Simulation summary

Within r2SCAN+U, ZnCrAs2O7 (P21/c) is found to have an electron occupation of the 4p subshell per arsenic atom of 1.1, an occupied As 4p band center relative to the valence band maximum of -7.34 eV, an electron occupation of the 2p subshell per oxygen atom of 4.9 and an occupied O 2p band center relative to the valence band maximum of -5.05 eV.

ZnS (P3m1) was studied in r2SCAN shifted to the HSE06 gap, where its n(0) equals 2.28, its ε_inf equals 5.21, its real refractive index (589 nm) equals 2.37, its birefringence Δn at long wavelengths equals 0.005, its Δn at 589 nm equals 0.006 and its Abbe number equals 20. Experiment gives ZnS (cubic) a refractive index of 2.368 (wavelength not clearly stated). Experiment gives ZnS (phase not stated) an electronic permittivity of 5.14 (298 K). Experiment gives ZnS (wurtzite, P63mc) a size of the birefringence of 0.004 (single crystal, at 1400 nm).

Within r2SCAN+U, Ag2CrF6 (P-1) is found to have a Pugh ratio (K/G) of 4.04, a speed of sound (longitudinal) of 3.13 km s⁻¹, a transverse sound velocity of 1.35 km s⁻¹, a Debye velocity of 1.52 km s⁻¹, a θD of 191 K and a minimum lattice contribution to the thermal conductivity of 0.57 W/m-K.

TaMnRuPt (Pmmm) was studied in r²SCAN, where its electron occupation of the 5d subshell per tantalum atom equals 3.9, its occupied Ta 5d band centre relative to EF equals -3.52 eV, its electron occupation of the 3d subshell per manganese atom equals 5.5, its occupied Mn 3d band centre relative to EF equals -3.08 eV, its electron occupation of the 4d subshell per ruthenium atom equals 7.4 and its occupied Ru 4d band centre relative to EF equals -2.86 eV.

Sr2Y3Te6 (C2/m) was studied in r2SCAN+rVV10, where its atomic volume equals 34.7 Å³ per atom.

Within r²SCAN, IrCuZn4 (Cmcm) is found to have an electron occupation of the 5d subshell per iridium atom of 8.6, an occupied Ir 5d band centre relative to EF of -2.78 eV, an electron occupation of the 3d subshell per copper atom of 9.8, an occupied Cu 3d band centre relative to EF of -3.37 eV, an electron occupation of the 3d subshell per zinc atom of 10 and an occupied Zn 3d band centre relative to EF of -7.83 eV.

CaMgMnO4F (C2/c) was studied in HSE06, where its highest Mn on-site moment magnitude within atom-centered spheres equals 1.58 μB.

Within r²SCAN, Ni2RhPt3 (Cmmm) is found to have an atomic volume of 13.7 Å³ per atom.